First-principles data

Formula  Space group  System  Method  Result
Rh2MgCa2  No. 127  (100) face, 6.9 Å film  r²SCAN  surface energy σ 1.13 J m-2
Ga3RhSc3Si2  No. 157  Mg-on-Sc substitution, 1 in 9  GGA-PBEsol  density of states within about 0.4 eV of the Fermi energy 0.310 states/eV per atom
double perovskite NiMnLa2O6  No. 14  neutral vacant O site (site 1 of 3), 40-atom cell, from the pure elements  r2SCAN+rVV10  formation enthalpy 4.35 eV
AlNiPt2Co2  -  (010)-oriented film, about 7 Å thick (on the ordered crystal's own axes), with Ru for the outermost Al  HSE06  density of states within about 0.2 eV of the Fermi energy 0.254 states/eV per atom; spin polarization around the Fermi energy -6.89 %; largest local magnetic moment (spin contribution) 2.266 Bohr magnetons